PBEsol ΔSCF on r²SCAN+rVV10 geometries predicts that a surface Hf atom (bonded to 6 O, and to O of the adsorbate; 1.6 Å below the adsorbate-free surface's top heavy atom; one of 2 alike) beside intact adsorbed SiPh(OMe)3 on hydroxylated monoclinic HfO<sub>2</sub>(-111) surface (2.3 terminal OH/nm², 2.3 bridging OH/nm²) (coverage = 0.76/nm2) (remark: its lab check passed, but had no case like this; its calibration, in a metal, may not carry over; less sure for a transition metal in a compound) has an E<sub>B</sub>(Hf 4f7/2) (adsorbate-free surface E<sub>vac</sub> = 0, calibrated to one experimental line) of 21.08 eV.